formula  system  method  remark  electric flux density at the center of the film [μC cm⁻²]
short-circuited Cr(110)/wurtzite GaN(0001)/Cr(110) capacitor  8 cation planes thick, bcc Cr strained to fit the film, single domain  r2SCAN+rVV10  not checked against measurements; an interface reacted; sensitive to spin; carriers spilled into the film in r2SCAN+rVV10, so barriers and fields reflect a pinned band edge, not the interface  141.7
shorted KNbO3-based FeCAP (P4mm phase, (001) orientation) with Al(001) electrodes  16 cation planes thick, ending in NbO2 below and KO above, fcc Al strained to fit the film, abrupt single-domain model, polarized toward the top interface  r2SCAN+rVV10  not checked against measurements; an electrode reconstructed; sensitive to the k-mesh; carriers spilled into the film in r2SCAN+rVV10, so barriers and fields reflect a pinned band edge, not the interface  30.0
short-circuited SrRuO3/BaTiO3/SrRuO3 (001) capacitor with a tetragonal P4mm film and RuO2-terminated electrodes  17 cation planes thick, ending in BaO, cubic perovskite SrRuO3 strained to fit the film, abrupt single-domain model, with Ca in place of all the outermost cations at its top interface, polarized away from the top interface  r2SCAN+rVV10  not checked against measurements; sensitive to spin; a band edge is near the Fermi level in r2SCAN+rVV10, so carriers may spill into the film  21.0
polar Pca2_1 Hf0.5Zr0.5O2(001) slab between the N faces of two VN(111) electrodes shorted together  abrupt monodomain MFM stack, ordered alloy of 8 cation layers, rs-VN strained to the ferroelectric's lattice, P with respect to cubic fluorite  r2SCAN+rVV10  not checked against measurements; an electrode reconstructed; sensitive to spin  73.1
a shorted capacitor of tetragonal (P4mm) PbTiO3 (001) between Al(001) electrodes  17 cation planes thick, ending in PbO, fcc Al strained to fit the film, abrupt single-domain model  r2SCAN+rVV10  not checked against measurements; sensitive to the k-mesh; a band edge is near the Fermi level in r2SCAN+rVV10, so carriers may spill into the film  87.7
SrVO3(001)/Pca2_1-Hf0.5Zr0.5O2(001)/SrVO3(001) heterostructure in short circuit with VO2 electrode termination at both interfaces  8 cation planes thick, ordered alloy, cubic perovskite SrVO3 strained to fit the film, abrupt single-domain model, polarization counted from cubic fluorite  r2SCAN+rVV10  not checked against measurements; the electrode is strained by up to 6.8%; an electrode reconstructed; sensitive to spin  57.0
IrAl(110)/FE-HfO2(001) (Pca2_1)/IrAl(110) junction at zero bias (short circuit)  8-cation-layer monodomain film, abrupt interfaces, CsCl-type IrAl electrodes strained to match, cubic fluorite as the polarization reference  r2SCAN+rVV10  not checked against measurements; sensitive to the k-mesh  56.4
wurtzite-phase ZnO (0001) layer between two grounded Ta-terminated TaN (111) contacts  film with 8 cation planes, rocksalt TaN coherently strained to it, no domain walls  r2SCAN+rVV10  not checked against measurements; an interface reacted; sensitive to the k-mesh; carriers spilled into the film in r2SCAN+rVV10, so barriers and fields reflect a pinned band edge, not the interface  85.0